Compound  Case  Theory  Remark  N$_s$↑ − N$_s$↓ in the atom's PAW sphere [electrons]  on-site p spin magnetisation within the PAW radius [electrons]  Spin-up minus spin-down d occupation in the atom's PAW sphere [electrons]
a-InGaZnO$_4$ (cooling rate 3 K/ps)  In atom (neighbours O at 2.09, 2.14, 2.20, 2.24, 2.27 and 2.58 Å; nearest metal Ga at 3.14 Å; 4.97 Å from the defect) at an O vacancy holding one H (charge 0; as H on metal; the missing O was bonded to 1 In, 1 Ga and 1 Zn; nearest metals Ga at 2.0 Å, In at 2.0 Å, Zn at 2.1 Å, Zn at 2.8 Å and Ga at 3.0 Å)  HSE06 on r²SCAN geometries  a learned potential made the glass; it may ionize in a larger cell; this form is never the stable one in HSE06  0.004  0.000  0.000